| compound | space group | case | functional | result |
|---|---|---|---|---|
| rhombohedral Cu2MoCl6 | R-3 | - | HSE06+D3(BJ) | largest spin moment on one atom 1.787 μB |
| orthorhombic MoPd7 | Fmmm | Cu at the Pd position (next to 2 Mo and 10 Pd), 1/28 substitution | r2SCAN+SOC | density of states within about 0.4 eV of the Fermi level 0.901 states/eV per atom |
| monoclinic Sr2ScAgTe4 | P2/m | - | optB88-vdW | formation energy -1.29 eV per atom |
| NiNbO4 | I41md | (110) surface, 9.3 Å film | DFT-PBEsol | net magnetic moment 0.17 μB per atom |